Computed values

At the r²SCAN level, a (112)-oriented orthorhombic SrPtIn4 surface [Cmcm] shows a ΔE_ads of undissociated N2 at the r²SCAN level of -0.23 eV.
At the r²SCAN level, YMgCu4 [F-43m] shows a rigidity modulus of 49 GPa and a Young's modulus (Y) of 127 GPa.
Experimentally, Cd3P2 (P42/nmc) has a density of 5.6 g/cm³ (300 K, X-ray). At the r2SCAN+rVV10 level, α-Cd3P2 [P42/nmc] shows a density of 5.65 g/cc, a signed distance to the hull of all other phases (positive above) of -17 meV/atom and an E_coh of 2.34 eV/atom.
According to r²SCAN, a N interstitial defect in orthorhombic MnFeSi2 [Immm] has an E_bind (single N interstitial) of 0.33 eV, a relaxation volume of one N interstitial of 7.5 Å3 and a net cell magnetic moment change ΔM for one added N atom of 0.70 μB.
At the r²SCAN level, a (201)-oriented orthorhombic ErAlGeO5 surface [Pbam] shows an adsorption energy E_ads of NH3 on a surface metal or metalloid cation of -1.27 eV.
According to r²SCAN, a (111)-oriented orthorhombic iron monoboride surface [Cmcm] has a ΔE_ads of undissociated H2O at the r²SCAN level of -0.46 eV.
At the r²SCAN level, a (110)-oriented orthorhombic Mg2IrGa3 surface [Cmcm] shows a surface energy σ of 0.68 J m⁻².
At the r²SCAN level, monoclinic ZrTi5C6 [C2/m] shows an incompressibility of 253 GPa.
At the HSE06 with spin-orbit coupling where it matters, averaged at 300 K, over all directions level, monoclinic Ag2MgGeO4 [Pc] (carriers: holes) shows a HSE06 mean hole effective mass mh* of 6.95 mₑ.
At the r²SCAN level, K3B5PO11(OH)2 [P2/c] shows an incompressibility of 39 GPa.
At the r2SCAN+rVV10 level, P2Se3 [P21/c] shows a density of 3.93 g/cc, a signed distance to the hull of all other phases (positive above) of -2 meV/atom and an E_coh of 3.11 eV/atom.
According to r²SCAN, hexagonal Er2MnIr3 [P6_3/mmc] (remark: 4f moments left out) has a maximum magnetic moment on an individual atom of 3.41 μB, a μ0M of 0.00 T, a modulus of the electron spin polarization P(EF) of 0.00 % and an energy by which FM order is favored over the best competing order of -81 meV per magnetic atom.
According to r²SCAN, a (0001)-oriented rhombohedral Ta2VC2 surface [R-3m] has a work function φ of 4.85 eV.
At the r²SCAN level, trigonal LiSbTeO6 [P-31c] shows a calculated band-gap energy of 3.17 eV.
At the HSE level, tetragonal zirconia [P4_2/nmc] shows a net magnetization of 0.00 Bohr magnetons per atom.
At the r²SCAN level, Cu6MgS6 [R-3m] shows a rigidity modulus of 26 GPa and a Young's modulus (Y) of 70 GPa.